Simulation summary

At the HSE06 level, C13H16N2O6S in P1 shows a calculated band gap of 3.52 eV.
According to r2SCAN+rVV10, BaSn6Bi2 in C2/m has a unscreened plasma energy of free electrons of 3.39 eV, a least unscreened plasma energy over polarisations of 2.32 eV, a lowest plasmon of 12.44 eV, a plasmonic quality −ε1/ε2 at 633 nm of 0.21, a sunlight absorbed by an opaque piece of 35 % and a daylight through a 10 nm film of 14 %.